DFT results

Compound	Symmetry	Method	Remark	Result
MgZn2O3	Imm2	HSE06	-	formation energy -1.92 eV per atom
Nd2Hg7	P-3m1	r²SCAN	-	modulus of rigidity (G) 9 GPa; Young's modulus 26 GPa
α-gallium oxyhydroxide	Pnma	r2SCAN+rVV10	-	net magnetic moment μ 0.00 μB per atom
La3SnC (210) surface	Pm-3m	r²SCAN	perhaps lowered by a distortion	specific surface energy 0.92 J/m2
Ti3NiZn2 (11-22) surface	P-3m1	r2SCAN+rVV10	-	specific surface energy 2.21 J/m2
niobium monosulfide	P-6m2	r2SCAN, with faces that a learned potential relaxed and DFT didn't	-	formation energy of a 5 nm nanoparticle from MLIP-relaxed slabs (no DFT relaxation) -0.880 eV per atom
CaMgSb	I4/mmm	r2SCAN+rVV10	-	volume 26.4 Å³/atom
LaNi2Si (10-14) surface	R-3m	r²SCAN	-	r2SCAN E_ads(H2O, molecular) -0.87 eV
Pd3Cd	I4/mmm	r²SCAN	-	D_calc 11.28 g/cm3; formation energy with respect to competing phases -16 meV per atom; cohesive energy 3.64 eV per atom; DOS at E_F 0.54 per eV per atom
CaCu5-type lanthanum pentanickel (10-10) surface	P6/mmm	r²SCAN	-	specific surface energy 1.84 J/m2
CaLaFeWO6	P1	r2SCAN+U	-	modulus of rigidity (G) 56 GPa; Young's modulus 151 GPa
molybdenum digermanide	Pnma	r²SCAN	-	bulk modulus 172 GPa